{"compound": "an isolated pair of neutral Na and La atoms", "system": "lowest electronic state found", "method": "scalar-relativistic r²SCAN", "relative energy E_rel of the second-lowest vs. the lowest electronic configuration found at 0.5 Å [eV]": 0.04, "relative energy E_rel of the second-lowest vs. the lowest electronic configuration found at 0.6 Å [eV]": 0.54, "relative energy E_rel of the second-lowest vs. the lowest electronic configuration found at 0.8 Å [eV]": 0.15, "relative energy E_rel of the second-lowest vs. the lowest electronic configuration found at 0.9 Å [eV]": 0.25, "relative energy E_rel of the second-lowest vs. the lowest electronic configuration found at 1 Å [eV]": 0.26, "relative energy E_rel of the second-lowest vs. the lowest electronic configuration found at 1.1 Å [eV]": 0.08}
{"compound": "two-atom system of uncharged Ar and Cr in free space", "system": "lowest-lying electronic state obtained", "method": "scalar-relativistic r²SCAN", "relative energy E_rel of the second-lowest vs. the lowest electronic configuration found at 0.35 Å [eV]": 0.62, "relative energy E_rel of the second-lowest vs. the lowest electronic configuration found at 0.4 Å [eV]": 0.93, "relative energy E_rel of the second-lowest vs. the lowest electronic configuration found at 0.7 Å [eV]": 0.50, "relative energy E_rel of the second-lowest vs. the lowest electronic configuration found at 0.9 Å [eV]": 0.28, "relative energy E_rel of the second-lowest vs. the lowest electronic configuration found at 1 Å [eV]": 0.73, "relative energy E_rel of the second-lowest vs. the lowest electronic configuration found at 1.5 Å [eV]": 0.77}
{"compound": "two-atom system of uncharged P and Ni in free space", "system": "lowest-lying electronic state obtained", "method": "scalar-relativistic r²SCAN", "relative energy E_rel of the second-lowest vs. the lowest electronic configuration found at 0.4 Å [eV]": 0.93, "relative energy E_rel of the second-lowest vs. the lowest electronic configuration found at 0.7 Å [eV]": 0.33, "relative energy E_rel of the second-lowest vs. the lowest electronic configuration found at 0.8 Å [eV]": 0.06, "relative energy E_rel of the second-lowest vs. the lowest electronic configuration found at 0.9 Å [eV]": 0.46, "relative energy E_rel of the second-lowest vs. the lowest electronic configuration found at 1 Å [eV]": 0.99, "relative energy E_rel of the second-lowest vs. the lowest electronic configuration found at 1.2 Å [eV]": 0.62}
{"compound": "two-atom system of uncharged Mo and Lu in free space", "system": "lowest-lying electronic state obtained", "method": "scalar-relativistic r²SCAN", "relative energy E_rel of the second-lowest vs. the lowest electronic configuration found at 0.35 Å [eV]": 0.10, "relative energy E_rel of the second-lowest vs. the lowest electronic configuration found at 0.4 Å [eV]": 0.88, "relative energy E_rel of the second-lowest vs. the lowest electronic configuration found at 0.8 Å [eV]": 0.72, "relative energy E_rel of the second-lowest vs. the lowest electronic configuration found at 1.2 Å [eV]": 0.68, "relative energy E_rel of the second-lowest vs. the lowest electronic configuration found at 1.4 Å [eV]": 0.59, "relative energy E_rel of the second-lowest vs. the lowest electronic configuration found at 1.6 Å [eV]": 0.48}
{"compound": "two-atom system of uncharged Li and Zr in free space", "system": "lowest-lying electronic state obtained", "method": "scalar-relativistic r²SCAN", "relative energy E_rel of the second-lowest vs. the lowest electronic configuration found at 2 Å [eV]": 0.11, "relative energy E_rel of the second-lowest vs. the lowest electronic configuration found at 2.2 Å [eV]": 0.02, "relative energy E_rel of the second-lowest vs. the lowest electronic configuration found at 2.4 Å [eV]": 0.12}
{"compound": "an isolated pair of neutral Ar and Fe atoms", "system": "lowest electronic state found", "method": "scalar-relativistic r²SCAN", "relative energy E_rel of the second-lowest vs. the lowest electronic configuration found at 1.5 Å [eV]": 0.04, "relative energy E_rel of the second-lowest vs. the lowest electronic configuration found at 1.6 Å [eV]": 0.05, "relative energy E_rel of the second-lowest vs. the lowest electronic configuration found at 1.8 Å [eV]": 0.21, "relative energy E_rel of the second-lowest vs. the lowest electronic configuration found at 2 Å [eV]": 0.16, "relative energy E_rel of the second-lowest vs. the lowest electronic configuration found at 2.2 Å [eV]": 0.15, "relative energy E_rel of the second-lowest vs. the lowest electronic configuration found at 2.4 Å [eV]": 0.14}
{"compound": "two-atom system of uncharged Ne and Rb in free space", "system": "lowest-lying electronic state obtained", "method": "scalar-relativistic r²SCAN", "relative energy E_rel of the second-lowest vs. the lowest electronic configuration found at 0.25 Å [eV]": 0.97, "relative energy E_rel of the second-lowest vs. the lowest electronic configuration found at 0.3 Å [eV]": 0.46, "relative energy E_rel of the second-lowest vs. the lowest electronic configuration found at 0.35 Å [eV]": 0.63, "relative energy E_rel of the second-lowest vs. the lowest electronic configuration found at 0.7 Å [eV]": 0.20, "relative energy E_rel of the second-lowest vs. the lowest electronic configuration found at 0.8 Å [eV]": 0.45, "relative energy E_rel of the second-lowest vs. the lowest electronic configuration found at 0.9 Å [eV]": 0.64}
{"compound": "an isolated pair of neutral Y and Pb atoms", "system": "lowest electronic state found", "method": "scalar-relativistic r²SCAN", "relative energy E_rel of the second-lowest vs. the lowest electronic configuration found at 0.45 Å [eV]": 0.29, "relative energy E_rel of the second-lowest vs. the lowest electronic configuration found at 0.5 Å [eV]": 0.12, "relative energy E_rel of the second-lowest vs. the lowest electronic configuration found at 0.6 Å [eV]": 0.34, "relative energy E_rel of the second-lowest vs. the lowest electronic configuration found at 0.7 Å [eV]": 0.04, "relative energy E_rel of the second-lowest vs. the lowest electronic configuration found at 0.8 Å [eV]": 0.59, "relative energy E_rel of the second-lowest vs. the lowest electronic configuration found at 0.9 Å [eV]": 0.76}
{"compound": "an isolated pair of neutral Zn and Pb atoms", "system": "lowest electronic state found", "method": "scalar-relativistic r²SCAN", "relative energy E_rel of the second-lowest vs. the lowest electronic configuration found at 2 Å [eV]": 0.99, "relative energy E_rel of the second-lowest vs. the lowest electronic configuration found at 2.2 Å [eV]": 0.98, "relative energy E_rel of the second-lowest vs. the lowest electronic configuration found at 2.4 Å [eV]": 0.98}
{"compound": "two-atom system of uncharged B and Ca in free space", "system": "lowest-lying electronic state obtained", "method": "scalar-relativistic r²SCAN", "relative energy E_rel of the second-lowest vs. the lowest electronic configuration found at 0.1 Å [eV]": 0.14, "relative energy E_rel of the second-lowest vs. the lowest electronic configuration found at 1.4 Å [eV]": 0.76, "relative energy E_rel of the second-lowest vs. the lowest electronic configuration found at 1.5 Å [eV]": 0.42, "relative energy E_rel of the second-lowest vs. the lowest electronic configuration found at 1.6 Å [eV]": 0.09, "relative energy E_rel of the second-lowest vs. the lowest electronic configuration found at 1.8 Å [eV]": 0.59, "relative energy E_rel of the second-lowest vs. the lowest electronic configuration found at 2.2 Å [eV]": 0.62}
{"compound": "two-atom system of uncharged O and La in free space", "system": "lowest-lying electronic state obtained", "method": "scalar-relativistic r²SCAN", "relative energy E_rel of the second-lowest vs. the lowest electronic configuration found at 0.25 Å [eV]": 0.87, "relative energy E_rel of the second-lowest vs. the lowest electronic configuration found at 0.4 Å [eV]": 0.08, "relative energy E_rel of the second-lowest vs. the lowest electronic configuration found at 0.45 Å [eV]": 0.91, "relative energy E_rel of the second-lowest vs. the lowest electronic configuration found at 0.5 Å [eV]": 0.04, "relative energy E_rel of the second-lowest vs. the lowest electronic configuration found at 0.6 Å [eV]": 0.17, "relative energy E_rel of the second-lowest vs. the lowest electronic configuration found at 0.8 Å [eV]": 0.24}
{"compound": "two-atom system of uncharged Fe and In in free space", "system": "lowest-lying electronic state obtained", "method": "scalar-relativistic r²SCAN", "relative energy E_rel of the second-lowest vs. the lowest electronic configuration found at 1.3 Å [eV]": 0.10, "relative energy E_rel of the second-lowest vs. the lowest electronic configuration found at 1.4 Å [eV]": 0.06, "relative energy E_rel of the second-lowest vs. the lowest electronic configuration found at 1.5 Å [eV]": 0.78, "relative energy E_rel of the second-lowest vs. the lowest electronic configuration found at 1.6 Å [eV]": 0.66, "relative energy E_rel of the second-lowest vs. the lowest electronic configuration found at 1.8 Å [eV]": 0.20, "relative energy E_rel of the second-lowest vs. the lowest electronic configuration found at 2 Å [eV]": 0.30}
{"compound": "two-atom system of uncharged Mg and Bi in free space", "system": "lowest-lying electronic state obtained", "method": "scalar-relativistic r²SCAN", "relative energy E_rel of the second-lowest vs. the lowest electronic configuration found at 0.4 Å [eV]": 0.83, "relative energy E_rel of the second-lowest vs. the lowest electronic configuration found at 0.45 Å [eV]": 0.54, "relative energy E_rel of the second-lowest vs. the lowest electronic configuration found at 0.5 Å [eV]": 0.49, "relative energy E_rel of the second-lowest vs. the lowest electronic configuration found at 1 Å [eV]": 0.95, "relative energy E_rel of the second-lowest vs. the lowest electronic configuration found at 1.1 Å [eV]": 0.59, "relative energy E_rel of the second-lowest vs. the lowest electronic configuration found at 1.2 Å [eV]": 0.37}
{"compound": "two-atom system of uncharged Hf and Au in free space", "system": "lowest-lying electronic state obtained", "method": "scalar-relativistic r²SCAN", "relative energy E_rel of the second-lowest vs. the lowest electronic configuration found at 0.45 Å [eV]": 0.78, "relative energy E_rel of the second-lowest vs. the lowest electronic configuration found at 0.6 Å [eV]": 0.46, "relative energy E_rel of the second-lowest vs. the lowest electronic configuration found at 0.7 Å [eV]": 0.35, "relative energy E_rel of the second-lowest vs. the lowest electronic configuration found at 0.8 Å [eV]": 0.06, "relative energy E_rel of the second-lowest vs. the lowest electronic configuration found at 0.9 Å [eV]": 0.21, "relative energy E_rel of the second-lowest vs. the lowest electronic configuration found at 1 Å [eV]": 0.21}
{"compound": "two-atom system of uncharged Cl and Ca in free space", "system": "lowest-lying electronic state obtained", "method": "scalar-relativistic r²SCAN", "relative energy E_rel of the second-lowest vs. the lowest electronic configuration found at 0.5 Å [eV]": 0.29, "relative energy E_rel of the second-lowest vs. the lowest electronic configuration found at 0.7 Å [eV]": 0.09, "relative energy E_rel of the second-lowest vs. the lowest electronic configuration found at 0.8 Å [eV]": 0.36, "relative energy E_rel of the second-lowest vs. the lowest electronic configuration found at 0.9 Å [eV]": 0.36, "relative energy E_rel of the second-lowest vs. the lowest electronic configuration found at 1 Å [eV]": 0.02, "relative energy E_rel of the second-lowest vs. the lowest electronic configuration found at 1.1 Å [eV]": 0.17}
{"compound": "an isolated pair of neutral Zr and Sn atoms", "system": "lowest electronic state found", "method": "scalar-relativistic r²SCAN", "relative energy E_rel of the second-lowest vs. the lowest electronic configuration found at 0.8 Å [eV]": 0.48, "relative energy E_rel of the second-lowest vs. the lowest electronic configuration found at 0.9 Å [eV]": 0.43, "relative energy E_rel of the second-lowest vs. the lowest electronic configuration found at 1 Å [eV]": 0.49, "relative energy E_rel of the second-lowest vs. the lowest electronic configuration found at 1.1 Å [eV]": 0.78, "relative energy E_rel of the second-lowest vs. the lowest electronic configuration found at 1.2 Å [eV]": 0.80, "relative energy E_rel of the second-lowest vs. the lowest electronic configuration found at 1.3 Å [eV]": 0.75}
{"compound": "two-atom system of uncharged Cl and Ga in free space", "system": "lowest-lying electronic state obtained", "method": "scalar-relativistic r²SCAN", "relative energy E_rel of the second-lowest vs. the lowest electronic configuration found at 0.25 Å [eV]": 0.62, "relative energy E_rel of the second-lowest vs. the lowest electronic configuration found at 0.35 Å [eV]": 0.10, "relative energy E_rel of the second-lowest vs. the lowest electronic configuration found at 0.4 Å [eV]": 0.44, "relative energy E_rel of the second-lowest vs. the lowest electronic configuration found at 0.6 Å [eV]": 0.53}
{"compound": "two-atom system of uncharged K and In in free space", "system": "lowest-lying electronic state obtained", "method": "scalar-relativistic r²SCAN", "relative energy E_rel of the second-lowest vs. the lowest electronic configuration found at 0.45 Å [eV]": 0.01, "relative energy E_rel of the second-lowest vs. the lowest electronic configuration found at 0.5 Å [eV]": 0.27, "relative energy E_rel of the second-lowest vs. the lowest electronic configuration found at 0.6 Å [eV]": 0.04, "relative energy E_rel of the second-lowest vs. the lowest electronic configuration found at 1.8 Å [eV]": 0.99, "relative energy E_rel of the second-lowest vs. the lowest electronic configuration found at 2 Å [eV]": 0.95, "relative energy E_rel of the second-lowest vs. the lowest electronic configuration found at 2.2 Å [eV]": 0.71}
{"compound": "two-atom system of uncharged Ne and Ag in free space", "system": "lowest-lying electronic state obtained", "method": "scalar-relativistic r²SCAN", "relative energy E_rel of the second-lowest vs. the lowest electronic configuration found at 0.5 Å [eV]": 0.36, "relative energy E_rel of the second-lowest vs. the lowest electronic configuration found at 0.7 Å [eV]": 0.77, "relative energy E_rel of the second-lowest vs. the lowest electronic configuration found at 0.8 Å [eV]": 0.54, "relative energy E_rel of the second-lowest vs. the lowest electronic configuration found at 0.9 Å [eV]": 0.50, "relative energy E_rel of the second-lowest vs. the lowest electronic configuration found at 1 Å [eV]": 0.40, "relative energy E_rel of the second-lowest vs. the lowest electronic configuration found at 1.1 Å [eV]": 0.54}
{"compound": "two-atom system of uncharged V and Rb in free space", "system": "lowest-lying electronic state obtained", "method": "scalar-relativistic r²SCAN", "relative energy E_rel of the second-lowest vs. the lowest electronic configuration found at 0.7 Å [eV]": 0.04, "relative energy E_rel of the second-lowest vs. the lowest electronic configuration found at 0.8 Å [eV]": 0.10, "relative energy E_rel of the second-lowest vs. the lowest electronic configuration found at 0.9 Å [eV]": 0.54, "relative energy E_rel of the second-lowest vs. the lowest electronic configuration found at 1 Å [eV]": 0.50, "relative energy E_rel of the second-lowest vs. the lowest electronic configuration found at 1.1 Å [eV]": 0.77, "relative energy E_rel of the second-lowest vs. the lowest electronic configuration found at 1.6 Å [eV]": 0.79}
{"compound": "two-atom system of uncharged Ga and Cd in free space", "system": "lowest-lying electronic state obtained", "method": "scalar-relativistic r²SCAN", "relative energy E_rel of the second-lowest vs. the lowest electronic configuration found at 0.3 Å [eV]": 0.46, "relative energy E_rel of the second-lowest vs. the lowest electronic configuration found at 0.8 Å [eV]": 0.84, "relative energy E_rel of the second-lowest vs. the lowest electronic configuration found at 1 Å [eV]": 0.78, "relative energy E_rel of the second-lowest vs. the lowest electronic configuration found at 1.2 Å [eV]": 0.84, "relative energy E_rel of the second-lowest vs. the lowest electronic configuration found at 1.3 Å [eV]": 0.47, "relative energy E_rel of the second-lowest vs. the lowest electronic configuration found at 1.4 Å [eV]": 0.16}
{"compound": "an isolated pair of neutral Co and Pd atoms", "system": "lowest electronic state found", "method": "scalar-relativistic r²SCAN", "relative energy E_rel of the second-lowest vs. the lowest electronic configuration found at 1 Å [eV]": 0.61, "relative energy E_rel of the second-lowest vs. the lowest electronic configuration found at 1.1 Å [eV]": 0.66, "relative energy E_rel of the second-lowest vs. the lowest electronic configuration found at 1.2 Å [eV]": 0.78, "relative energy E_rel of the second-lowest vs. the lowest electronic configuration found at 1.3 Å [eV]": 0.70, "relative energy E_rel of the second-lowest vs. the lowest electronic configuration found at 1.4 Å [eV]": 0.57, "relative energy E_rel of the second-lowest vs. the lowest electronic configuration found at 1.5 Å [eV]": 0.53}
{"compound": "an isolated pair of neutral In and Ba atoms", "system": "lowest electronic state found", "method": "scalar-relativistic r²SCAN", "relative energy E_rel of the second-lowest vs. the lowest electronic configuration found at 0.35 Å [eV]": 0.28, "relative energy E_rel of the second-lowest vs. the lowest electronic configuration found at 0.4 Å [eV]": 0.99, "relative energy E_rel of the second-lowest vs. the lowest electronic configuration found at 0.7 Å [eV]": 0.29, "relative energy E_rel of the second-lowest vs. the lowest electronic configuration found at 0.8 Å [eV]": 0.17, "relative energy E_rel of the second-lowest vs. the lowest electronic configuration found at 0.9 Å [eV]": 0.26, "relative energy E_rel of the second-lowest vs. the lowest electronic configuration found at 1 Å [eV]": 0.24}
{"compound": "two-atom system of uncharged Zr and Cd in free space", "system": "lowest-lying electronic state obtained", "method": "scalar-relativistic r²SCAN", "relative energy E_rel of the second-lowest vs. the lowest electronic configuration found at 1.4 Å [eV]": 0.33, "relative energy E_rel of the second-lowest vs. the lowest electronic configuration found at 1.5 Å [eV]": 0.03, "relative energy E_rel of the second-lowest vs. the lowest electronic configuration found at 1.6 Å [eV]": 0.25, "relative energy E_rel of the second-lowest vs. the lowest electronic configuration found at 1.8 Å [eV]": 0.49, "relative energy E_rel of the second-lowest vs. the lowest electronic configuration found at 2 Å [eV]": 0.52, "relative energy E_rel of the second-lowest vs. the lowest electronic configuration found at 2.2 Å [eV]": 0.54}
{"compound": "two-atom system of uncharged Ge and Bi in free space", "system": "lowest-lying electronic state obtained", "method": "scalar-relativistic r²SCAN", "relative energy E_rel of the second-lowest vs. the lowest electronic configuration found at 2.2 Å [eV]": 0.32}
{"compound": "two-atom system of uncharged Mg and Ta in free space", "system": "lowest-lying electronic state obtained", "method": "scalar-relativistic r²SCAN", "relative energy E_rel of the second-lowest vs. the lowest electronic configuration found at 1.5 Å [eV]": 0.30, "relative energy E_rel of the second-lowest vs. the lowest electronic configuration found at 1.6 Å [eV]": 0.26, "relative energy E_rel of the second-lowest vs. the lowest electronic configuration found at 1.8 Å [eV]": 0.23, "relative energy E_rel of the second-lowest vs. the lowest electronic configuration found at 2 Å [eV]": 0.03, "relative energy E_rel of the second-lowest vs. the lowest electronic configuration found at 2.2 Å [eV]": 0.21, "relative energy E_rel of the second-lowest vs. the lowest electronic configuration found at 2.4 Å [eV]": 0.19}
{"compound": "an isolated pair of neutral Kr and Sb atoms", "system": "lowest electronic state found", "method": "scalar-relativistic r²SCAN", "relative energy E_rel of the second-lowest vs. the lowest electronic configuration found at 0.3 Å [eV]": 0.52, "relative energy E_rel of the second-lowest vs. the lowest electronic configuration found at 0.35 Å [eV]": 0.31, "relative energy E_rel of the second-lowest vs. the lowest electronic configuration found at 0.4 Å [eV]": 0.04, "relative energy E_rel of the second-lowest vs. the lowest electronic configuration found at 0.45 Å [eV]": 0.53, "relative energy E_rel of the second-lowest vs. the lowest electronic configuration found at 0.5 Å [eV]": 0.02, "relative energy E_rel of the second-lowest vs. the lowest electronic configuration found at 0.6 Å [eV]": 0.17}
{"compound": "two-atom system of uncharged O and Ir in free space", "system": "lowest-lying electronic state obtained", "method": "scalar-relativistic r²SCAN", "relative energy E_rel of the second-lowest vs. the lowest electronic configuration found at 1.5 Å [eV]": 0.29}
{"compound": "an isolated pair of neutral Ge and Rh atoms", "system": "lowest electronic state found", "method": "scalar-relativistic r²SCAN", "relative energy E_rel of the second-lowest vs. the lowest electronic configuration found at 0.5 Å [eV]": 0.63, "relative energy E_rel of the second-lowest vs. the lowest electronic configuration found at 0.6 Å [eV]": 0.86, "relative energy E_rel of the second-lowest vs. the lowest electronic configuration found at 0.7 Å [eV]": 0.74, "relative energy E_rel of the second-lowest vs. the lowest electronic configuration found at 0.8 Å [eV]": 0.06, "relative energy E_rel of the second-lowest vs. the lowest electronic configuration found at 0.9 Å [eV]": 0.39, "relative energy E_rel of the second-lowest vs. the lowest electronic configuration found at 1 Å [eV]": 0.15}
{"compound": "two-atom system of uncharged Ne and Te in free space", "system": "lowest-lying electronic state obtained", "method": "scalar-relativistic r²SCAN", "relative energy E_rel of the second-lowest vs. the lowest electronic configuration found at 0.2 Å [eV]": 0.46, "relative energy E_rel of the second-lowest vs. the lowest electronic configuration found at 0.25 Å [eV]": 0.24, "relative energy E_rel of the second-lowest vs. the lowest electronic configuration found at 0.3 Å [eV]": 0.16, "relative energy E_rel of the second-lowest vs. the lowest electronic configuration found at 1.8 Å [eV]": 0.79, "relative energy E_rel of the second-lowest vs. the lowest electronic configuration found at 2 Å [eV]": 0.05, "relative energy E_rel of the second-lowest vs. the lowest electronic configuration found at 2.2 Å [eV]": 0.54}
{"compound": "two-atom system of uncharged Al and Ge in free space", "system": "lowest-lying electronic state obtained", "method": "scalar-relativistic r²SCAN", "relative energy E_rel of the second-lowest vs. the lowest electronic configuration found at 1.3 Å [eV]": 0.43, "relative energy E_rel of the second-lowest vs. the lowest electronic configuration found at 1.4 Å [eV]": 0.80, "relative energy E_rel of the second-lowest vs. the lowest electronic configuration found at 1.8 Å [eV]": 0.35, "relative energy E_rel of the second-lowest vs. the lowest electronic configuration found at 2 Å [eV]": 0.28, "relative energy E_rel of the second-lowest vs. the lowest electronic configuration found at 2.2 Å [eV]": 0.74}
{"compound": "an isolated pair of neutral Xe and W atoms", "system": "lowest electronic state found", "method": "scalar-relativistic r²SCAN", "relative energy E_rel of the second-lowest vs. the lowest electronic configuration found at 3.25 Å [eV]": 0.78}